Task: estimate the HSE06 ΔSCF on r²SCAN+rVV10 geometries result for a surface C atom (bonded to 3 H, and to C of the adsorbate; 0.6 Å below the adsorbate-free surface's top heavy atom) beside reacted CO2 (turned into C2H3O2 (with CH3 from the slab, on Si)) on TMS-functionalized α-cristobalite SiO2(101) with 2.4 O-TMS and 2.4 OH per nm² (areal coverage of 0.61 per square nanometer) (remark: its lab check passed, but had no case like this; one of several forms of this termination; other products may be lower).
Answer: C 1s XPS binding energy referred to the vacuum level of the surface before adsorption and calibrated to a single measured peak 290.12 eV